Computed values

Q: What does PBEsol+SOC give for MnCo2Sn in Fm-3m (-3% uniaxial strain along [110])?
A: The D(E) averaged from about 0.2 eV below to about 0.2 eV above EF is 0.330 states/eV per atom, the largest atomic spin magnetic moment is 3.147 Bohr magnetons and the magnitude of the largest atomic orbital magnetic moment is 0.033 Bohr magnetons.
In the lab, unstrained MnCo2Sn (L2_1, Fm-3m) shows an ordered moment of 3.6 μB (for Mn).